GGA-PBEsol gives Ta-site Zn at an edge dislocation with b ∥ ⟨100⟩ in Ta (space group #229) (b = ⟨100⟩, line direction ⟨011⟩, slip plane (011), defect spacing of 9.3 Å along the line) (remark: the same calculation in r2SCAN missed its lab check) a binding energy to the dislocation (positive if they attract) of 1.43 eV.
HSE06 on r2SCAN geometries predicts that substitutional O on the As site at the As-core vacancy-type Frank partial in GaAs (space group #216) (partial with b = 1/3⟨111⟩ bounding a (111) stacking fault, ξ ∥ ⟨110⟩, lowest-energy core of those found, 1 defect per 16.0 Å of line length) (remark: the same calculation in r2SCAN missed its lab check in Si; the clean core has a lower form, which was corrected for; includes the potential of a charged line, which depends on the cell) has a binding energy to the dislocation (positive if they attract, Fermi level 0.26 eV above the valence band) of 2.10 eV and a binding energy to the dislocation (positive if they attract, Fermi level 1.22 eV above the valence band) of 1.94 eV.
HSE06 on r2SCAN geometries gives Ar_i at the 30° Shockley partial in Si (space group #227) (Burgers vector 1/6⟨112⟩, line along ⟨110⟩, glide plane (111), core structure: glide set, with its core atoms paired along the line, one defect per 15.4 Å of line) (remark: the same calculation in r2SCAN missed its lab check) a binding energy to the dislocation (positive if they attract, Fermi level 0.16 eV above the valence band) of 3.90 eV and a binding energy to the dislocation (positive if they attract, Fermi level 1.11 eV above the valence band) of 4.03 eV.
HSE06 on r2SCAN geometries predicts that substitutional B on the Si site at a perfect screw dislocation in SiC (space group #216) (Burgers vector 1/2⟨110⟩, line along ⟨110⟩, core structure: glide set, reconstructed with a double period, one defect per 12.3 Å of line) (remark: the same calculation in r2SCAN missed its lab check in Si) has a binding energy to the dislocation (positive if they attract, Fermi level 0.49 eV above the valence band) of 2.89 eV and a binding energy to the dislocation (positive if they attract, Fermi level 2.23 eV above the valence band) of 0.38 eV.
r²SCAN predicts that substitutional Fe on the Ga site at a pure-edge threading dislocation (b = a) in GaN (space group #186) (Burgers vector 1/3⟨11-20⟩, line along [0001], glide plane (1-100), core structure: 8 ring, one defect per 10.4 Å of line) (remark: this method missed its lab check in Si) has a binding energy to the dislocation (positive if they attract, charge 0) of 0.54 eV and a binding energy to the dislocation (positive if they attract, charge +1) of 1.41 eV.
dielectric-dependent r2SCAN hybrid on r2SCAN geometries gives C on As's site at the As core of the 30° Shockley partial in BAs (space group F-43m) (Burgers vector 1/6⟨112⟩, line along ⟨110⟩, glide plane (111), core structure: glide set, with its core atoms paired along the line, one defect per 13.5 Å of line) (remark: the same calculation in r2SCAN missed its lab check in Si; includes the potential of a charged line, which depends on the cell) a binding energy to the dislocation (positive if they attract, charge -1) of 0.88 eV.
dielectric-dependent r2SCAN hybrid on r2SCAN geometries gives substitutional C on the N site at a pure-edge threading dislocation (b = a) in AlN (space group #186) (Burgers vector 1/3⟨11-20⟩, line along [0001], glide plane (1-100), core structure: 4 ring, one defect per 10.0 Å of line) (remark: the same calculation in r2SCAN missed its lab check in Si) a binding energy to the dislocation (positive if they attract, charge -1) of 2.05 eV.
HSE06 on r2SCAN geometries gives interstitial H at the core of the 30° Shockley partial dislocation with Sb core atoms in AlSb (space group #216) (Burgers vector 1/6⟨112⟩, line along ⟨110⟩, glide plane (111), core structure: glide set, with its core atoms paired along the line, one defect per 17.5 Å of line) (remark: the same calculation in r2SCAN missed its lab check in Si; the core shifts or is rebuilt, so it depends on the defects' spacing; includes the potential of a charged line, which depends on the cell) a binding energy to the dislocation (positive if they attract, Fermi level 0.14 eV above the valence band) of 0.05 eV and a binding energy to the dislocation (positive if they attract, Fermi level 1.01 eV above the valence band) of 0.89 eV.
dielectric-dependent r2SCAN hybrid on r2SCAN geometries predicts that substitutional O on the P site at the Ga core of the Lomer edge dislocation in GaP (space group #216) (Burgers vector 1/2⟨110⟩, line along ⟨110⟩, glide plane (001), core structure: 5/7 ring, one defect per 15.4 Å of line) (remark: the same calculation in r2SCAN missed its lab check in Si; includes the potential of a charged line, which depends on the cell; the crystal between the cell's cores is strongly sheared) has a binding energy to the dislocation (positive if they attract, charge +1) of 1.94 eV.
RPBE predicts that carbon interstitial at an ⟨a⟩ edge dislocation with {10-10} glide plane in Co (space group #194) (Burgers vector b = 1/3⟨11-20⟩, dislocation line ∥ [0001], glide plane (1-100), defect spacing along the line 8.2 Å) (remark: the same calculation in r2SCAN missed its lab check in other metals) has a binding energy to the dislocation (positive if they attract) of 0.49 eV.
dielectric-dependent r2SCAN hybrid on r2SCAN geometries predicts that As on Al's site at the Al core of the 90° Shockley partial in AlAs (space group F-43m) (Burgers vector 1/6⟨112⟩, line along ⟨110⟩, glide plane (111), core structure: glide set, with the double-period reconstruction, one defect per 16.1 Å of line) (remark: the same calculation in r2SCAN missed its lab check in Si; includes the potential of a charged line, which depends on the cell) has a binding energy to the dislocation (positive if they attract, Fermi level at mid-gap, charge +2 at the core and +1 in the bulk) of 2.13 eV.
RPBE on PBEsol geometries predicts that Hf solute substituting for Au at the 60° dislocation with Burgers vector 1/2⟨110⟩ in Au (space group #225) (slip vector 1/2⟨110⟩ on (111), line sense along ⟨110⟩, one defect per 8.7 Å of dislocation length) (remark: the same calculation in r2SCAN missed its lab check in other metals; only the best place tried, as it's hardly bound or is repelled) has a binding energy to the dislocation (positive if they attract) of -0.05 eV.
HSE06 on r2SCAN geometries predicts that Ni_In substitutional defect at a 30° Shockley partial with In core in InP (space group #216) (Burgers vector 1/6⟨112⟩, line along ⟨110⟩, glide plane (111), core structure: glide set, with its core atoms paired along the line, one defect per 16.7 Å of line) (remark: the same calculation in r2SCAN missed its lab check in Si) has a binding energy to the dislocation (positive if they attract, Fermi level 65% of the way up the gap, charge 0 at the core and -1 in the bulk) of 0.71 eV and a binding energy to the dislocation (positive if they attract, charge 0) of 1.37 eV.
r²SCAN predicts that Al_C at a Lomer edge dislocation in C (space group #227) (Burgers vector 1/2⟨110⟩, line along ⟨110⟩, glide plane (001), core structure: 5/7 ring, one defect per 10.1 Å of line) (remark: this method missed its lab check in Si; the crystal between the cell's cores is strongly sheared) has a binding energy to the dislocation (positive if they attract, charge -1) of 6.00 eV and a binding energy to the dislocation (positive if they attract, charge 0) of 6.00 eV.
r²SCAN predicts that a vacant Se site at the Se-core 30° Shockley partial dislocation in ZnSe (space group #216) (1/6⟨112⟩ Burgers vector, ⟨110⟩ line direction, (111) glide plane, lowest-energy core among those tried, defects 16.0 Å apart along the line) (remark: this method missed its lab check in Si; includes the potential of a charged line, which depends on the cell) has a binding energy to the dislocation (positive if they attract, charge +2) of 2.21 eV.
GGA-PBEsol gives Ag_Nb at the 71° mixed 1/2⟨111⟩ dislocation in Nb (space group #229) (slip vector 1/2⟨111⟩ on (110), line sense along ⟨111⟩, one defect per 8.5 Å of dislocation length) (remark: the same calculation in r2SCAN missed its lab check in other metals; only the best place tried, as it's hardly bound or is repelled) a binding energy to the dislocation (positive if they attract) of 0.01 eV.
HSE06 on r2SCAN geometries gives substitutional Cd on the Zn site at a perfect screw dislocation in ZnTe (space group #216) (Burgers vector 1/2⟨110⟩, line along ⟨110⟩, lowest-energy core found, one defect per 17.3 Å of dislocation line) (remark: the same calculation in r2SCAN missed its lab check in Si) a binding energy to the dislocation (positive if they attract, Fermi level 0.13 eV above the valence band) of 0.44 eV and a binding energy to the dislocation (positive if they attract, Fermi level 1.84 eV above the valence band) of 0.20 eV.